Simulation summary

Compound, Symmetry, System, Theory, Remark, Result
MnNiF4, P2/c, element: Ni, r²SCAN+U+V, -, average U value from linear response theory with r²SCAN 6.12 eV; average metal–ligand intersite Hubbard V from linear response (r2SCAN) 0.97 eV
barium erbium niobate, I4/m, -, PBE, 4f moments left out, net spin moment 0.00 μ_B/atom
PbCsSb, Imm2, -, HSE06, -, calculated band gap 0.90 eV
HfSeS2, P21/m, -, HSE06+D3, -, volume 20.8 A^3/atom
perovskite VNaF3, -, -, HSE06, -, calculated E_g (direct) 3.61 eV
ThAl2Ba2O7, C2/c, -, r2SCAN, -, net spin moment 0.00 μ_B/atom
Li4SrN2, I41/amd, -, HSE06, -, calculated band gap 1.83 eV
WTiLi2O6, R3, -, r2SCAN, -, shear modulus μ 70.1 GPa; E 177 GPa
Mn5P3N8, P1, -, r2SCAN, -, volumetric mass density 4.60 g cm⁻³; cohesive energy 4.58 eV atom⁻¹
ordered MgTe0.25Se0.75, I-42m, -, HSE06, -, calculated E_g (direct) 3.31 eV
NaCs2SbSe4, Fddd, -, r²SCAN+rVV10, -, volumetric mass density 4.00 g cm⁻³; energy above the convex hull of competing phases 72 meV/atom; cohesive energy 2.98 eV atom⁻¹
LiRbSiP2, P4222, -, r²SCAN+rVV10, -, enthalpy of formation -0.67 eV atom⁻¹
Pb2BO3Br, P321, -, PBE, -, enthalpy of formation -1.64 eV atom⁻¹
Ni2MgSb, Fm-3m, -, PBE, -, shear modulus μ 38 GPa; E 103 GPa
ZnFe7As8, Pbam, -, r2SCAN, the magnetic order is undecided, site magnetic moment (max.) 2.66 μB; magnetization 0.34 T; abs(P(E_F)) 4 %; E(lowest non-FM order) − E(FM) -16 meV per magnetic atom
ArNi2F6, Fd-3m, -, r²SCAN+rVV10, -, volume 13.2 A^3/atom